Q: What does r2SCAN meta-GGA give for Hg2GeSe4 [No. 82]?
A: The optical dielectric constant calculated with r2SCAN is 9.43.

Task: estimate the r2SCAN meta-GGA result for HgLuBaF7 [No. 107].
Answer: optical dielectric constant calculated with r2SCAN 2.77

Q: What does r2SCAN meta-GGA give for Mg2H13B3 [No. 9]?
A: The optical dielectric constant calculated with r2SCAN is 2.16.

Q: What does r2SCAN meta-GGA give for In2CaS4 [No. 164]?
A: The optical dielectric constant calculated with r2SCAN is 5.17.

Q: What does r2SCAN meta-GGA give for Sr2Sb2O2S3 [No. 5]?
A: The optical dielectric constant calculated with r2SCAN is 6.89.

Task: estimate the r2SCAN meta-GGA result for Rb(HF)F·H2O [No. 4].
Answer: optical dielectric constant calculated with r2SCAN 2.00

Q: What does r2SCAN meta-GGA give for Lu2TeO6 [No. 14]?
A: The optical dielectric constant calculated with r2SCAN is 3.62.

Q: What does r2SCAN meta-GGA give for NaRbSiF6 [No. 216]?
A: The optical dielectric constant calculated with r2SCAN is 1.83.

Q: What does r2SCAN meta-GGA give for CrHgO4 [No. 63]?
A: The optical dielectric constant calculated with r2SCAN is 4.66.

Task: estimate the r2SCAN meta-GGA result for Ba2Tl2O5 [No. 62].
Answer: optical dielectric constant calculated with r2SCAN 5.48

Q: What does r2SCAN meta-GGA give for Bi2PbS4 [No. 12]?
A: The optical dielectric constant calculated with r2SCAN is 12.27.

Task: estimate the r2SCAN meta-GGA result for AgF3 [No. 178].
Answer: optical dielectric constant calculated with r2SCAN 6.37

Task: estimate the r2SCAN meta-GGA result for HfLi2TeO6 [No. 146].
Answer: optical dielectric constant calculated with r2SCAN 3.86

Q: What does r2SCAN meta-GGA give for BeBaF4 [No. 88]?
A: The optical dielectric constant calculated with r2SCAN is 2.19.

Q: What does r2SCAN meta-GGA give for AgSrP [No. 194]?
A: The optical dielectric constant calculated with r2SCAN is 11.04.

Q: What does r2SCAN meta-GGA give for chalcopyrite GaCuTe2 [No. 122]?
A: The optical dielectric constant calculated with r2SCAN is 11.71.
Experiment gives it an electronic permittivity of 8 (298 K, from refractive index squared).

Task: estimate the r2SCAN meta-GGA result for OsMg3H6 [No. 38].
Answer: optical dielectric constant calculated with r2SCAN 5.06

Task: estimate the r2SCAN meta-GGA result for LuSbO4 [No. 15].
Answer: optical dielectric constant calculated with r2SCAN 4.17

Q: What does r2SCAN meta-GGA give for palmierite-type Nb2Ba3O8 [No. 166]?
A: The optical dielectric constant calculated with r2SCAN is 3.53.

Task: estimate the r2SCAN meta-GGA result for AlRbTe2O8 [No. 12].
Answer: optical dielectric constant calculated with r2SCAN 2.77

Task: estimate the r2SCAN meta-GGA result for CdLaAsO [No. 129].
Answer: optical dielectric constant calculated with r2SCAN 9.11

Q: What does r2SCAN meta-GGA give for PbIF [No. 62]?
A: The optical dielectric constant calculated with r2SCAN is 5.34.

Q: What does r2SCAN meta-GGA give for TaPbSrTlO6 [No. 146]?
A: The optical dielectric constant calculated with r2SCAN is 5.70.

Task: estimate the r2SCAN meta-GGA result for PbCa2O4 [No. 55].
Answer: optical dielectric constant calculated with r2SCAN 4.27

Task: estimate the r2SCAN meta-GGA result for AgLiTe2F10 [No. 2].
Answer: optical dielectric constant calculated with r2SCAN 2.49

Task: estimate the r2SCAN meta-GGA result for ordered CsMg0.5Hg0.5F3 [No. 225].
Answer: optical dielectric constant calculated with r2SCAN 2.58

Task: estimate the r2SCAN meta-GGA result for ScRb2Cl5 [No. 123].
Answer: optical dielectric constant calculated with r2SCAN 2.59

Q: What does r2SCAN meta-GGA give for Bi2LuO4I [No. 123]?
A: The optical dielectric constant calculated with r2SCAN is 6.03.

Q: What does r2SCAN meta-GGA give for BaTeO3 [No. 11]?
A: The optical dielectric constant calculated with r2SCAN is 3.72.

Q: What does r2SCAN meta-GGA give for Ca4OCl6 [No. 186]?
A: The optical dielectric constant calculated with r2SCAN is 3.12.

Q: What does r2SCAN meta-GGA give for BiCsP2S6 [No. 4]?
A: The optical dielectric constant calculated with r2SCAN is 5.41.

Task: estimate the r2SCAN meta-GGA result for V2O5 [No. 12].
Answer: optical dielectric constant calculated with r2SCAN 4.43
Measurements on V2O5 (Pmmn) find an electronic permittivity of 4.